{"formula": "Mn6Fe3Co2Ni", "sg": "Cc", "xc": "MACE-MPA-0 (machine-learned potential)", "cell volume per atom [Å³ per atom]": 11}